Computed values

DFT (r2SCAN) predicts that MgThO₃ [Pnma, no. 62] has a ΔEf of -3.58 eV/atom.
RPBE predicts that the (112) surface plane of SmRh₂Ge₂ [I4/mmm, no. 139] has an oxygen adsorption energy calculated with the RPBE functional of 0.07 eV, an energy of adsorption of CO (GGA-RPBE) of -1.49 eV and a ΔE(*O) − ΔE(*CO) (GGA-RPBE) of 1.56 eV.
r2SCAN+rVV10 predicts that a neutral tellurium-site vacancy (V_Te) in KAc₂AsTe₂ [P-3m1, no. 164] (Te-rich growth conditions) has a formation energy E_f of 3.86 eV.
DFT (r2SCAN) predicts that Zr3Ta2N4 [P63/mmc] has a volume per atom of 12.5 Å3/atom.
DFT (r2SCAN) predicts that La3YMg2Te2Se6 [P21/c] has a shear modulus G of 15 GPa and a Young's modulus E of 38 GPa.
HSEsol predicts that tetragonal double perovskite Sr₂GaSbO₆ has a ΔEf of -2.40 eV/atom.
r2SCAN+rVV10 predicts that the (100) surface plane of HgBeTe₂ [P-4m2, no. 115] has a specific surface energy of 0.36 J m-2.
HSE06, as a correction to r2SCAN gives the (0001) surface plane of Na₂BaO₂ [P-3m1, no. 164] (remark: edges about 0.4 eV deeper on a face of like energy) a HSE06 ionization potential of the most stable surface of 3.47 eV and an E_vac − EC (HSE06) of -0.76 eV.
DFT (r2SCAN) predicts that Nb₁₆InPbSi₆C₈ [P-6m2, no. 187] has an energy relative to competing phases of 92 meV/atom, an energy of cohesion of 6.72 eV/atom and a density of states at the Fermi level of 0.37 per eV per atom.
the study of adsorption in HSE06 (starting from r2SCAN's structures) predicts that the (110) surface plane of Mg₂NiF₆ [P4₂/mnm, no. 136] has a ΔE_ads(CO) at the HSE06 level of -0.63 eV.
DFT (r2SCAN) gives Sc₆V₂₄C₂₅ [C2/m, no. 12] an energy relative to competing phases of 23 meV/atom, an energy of cohesion of 6.58 eV/atom and a density of states at the Fermi level of 0.37 per eV per atom.
r2SCAN+U+rVV10 predicts that the (001) surface plane of CuMoO₄ [Imma, no. 74] has a specific surface energy of 0.35 J m-2.
hybrid DFT (HSE06) predicts that Sr₃La₃Zn₂RuO₁₂ [Cm, no. 8] has a calculated direct gap Eg^dir of 1.95 eV.
DFT (r2SCAN) predicts that BaSrCaH₄Cl₂ [I4mm, no. 107] has a theoretical density of 3.33 g/cm³, an energy relative to competing phases of 36 meV/atom and an energy of cohesion of 3.40 eV/atom.
DFT (r2SCAN) gives BaS [P6₃/mmc, no. 194] a shear modulus G of 25 GPa and a Young's modulus E of 63 GPa.
hybrid DFT (HSE06) predicts that Pb₁₅Zr₁₆O₄₅(TeO₃) [C2, no. 5] has a ΔEf of -2.50 eV/atom.